Q: What does r2SCAN+rVV10 give for a Ta atom (in Cl4Ta; bonded to 4 Cl, and to 2 O of the surface) of reacted TaCl5 (split into Cl4Ta (on In and O) and Cl (on In)) on bare bixbyite In2O3(111) (coverage 0.56 per nm²) (remark: other products may be lower)?
A: The smallest bonded Ta–Cl distance is 2.30 Å, the d_max(Ta–Cl) is 2.85 Å, the distance from Ta to the nearest surface O atom is 1.77 Å, the maximum Ta–O bond distance to the substrate is 2.05 Å and the height along the surface normal, measured from the adsorbate-free slab's topmost heavy atom is 1.5 Å.